With LAK on r2SCAN geometries, we obtain for an O atom (bonded to 3 In; 3.65 Å from the defect) at an O vacancy holding one H (charge -1; as H on metal; the missing O was bonded to 3 In; nearest metals In at 1.7 Å, In at 2.0 Å, In at 2.3 Å, In at 2.9 Å and Zn at 3.4 Å) in amorphous In-Zn oxide (In:Zn = 5:1) (remark: such values missed their lab check; a learned potential made the glass; the structure isn't a minimum in HSE06; it may ionize in a larger cell; metals trap two of the electrons, and in HSE06 such forms are almost never as stable as charge +1) a C_Q (e²qQ/h) of ¹⁷O of 3.30 MHz.
With GGA-PBEsol, we obtain for a substitutional Sb impurity paired with interstitial O in diamond-cubic Ge (at the measured lattice, charge +1, C1 symmetry, local vibrational mode: the 2nd highest of 2) a harmonic vibrational frequency (64-site supercell, single k-point) of 428 1/cm.
Calculations on the insertion SiH2I2(g) + GeH2(g) → GeH3SiHI2(g) with CCSD(T)//ωB97X-D3(BJ) (remark: the same calculation in ωB97M-V missed its lab check on activation energies; part of the path wasn't followed, so the barrier may be higher; its basis overbinds saddles with such heavy atoms, so the barrier is probably too low) yield a 298 K enthalpy of the transition structure on the singlet PES relative to infinitely separated reactants of -28.6 kJ mol⁻¹.
Calculations on the band of the rock of CH3 bonded to Si (the highest in wavenumber of 3 such; 3 modes per cell) at the reacting site after the step SiMe3(NMe2) → SiMe3* + NMe2* on clean InAs(110) slab (1.6 nm² cell) with GGA-PBEsol (remark: the product may have lower forms) yield an intensity-weighted band centre (harmonic) of 815 1/cm.